Calculated properties

1. tetragonal BaCa6Mg2 (P4/mmm, tetragonal): PBEsol average DOS within approximately ±0.4 eV of the Fermi level 1.225 states/eV per atom
2. rhombohedral Sc6IrO12 (R-3, rhombohedral): PBEsol reciprocal of the direction-averaged inverse hole effective mass 2.456 m_0, shear modulus (VRH average) 72.47 GPa, Hill Young's modulus E_H 190.8 GPa, c11 255.0 GPa, c12 138.4 GPa, c13 117.8 GPa
3. Co5InAl4 (P4/mmm), (110) surface, 8.0 Å film: HSE06 average DOS within approximately ±0.2 eV of the Fermi level 0.335 states/eV per atom
4. trigonal GeBi4Te7 (P-3m1, trigonal), antimony-for-bismuth substitution (site 2 of 2), 1 out of 12: rVV10 energy of substitution 0.26 eV